When orthorhombic Ca$_{3}$Ag$_{9}$Al$_{2}$ in Immm is calculated with r2SCAN, the L* value is 91, the color coordinate a* is -1, the CIE b* is 2 and the CIELAB chroma C* is 3. We ran r2SCAN on La2Rh3ZnGe4 in P-4m2 and found that its L* value is 74, its color coordinate a* is 2, its CIE b* is 5 and its CIELAB chroma C* is 6.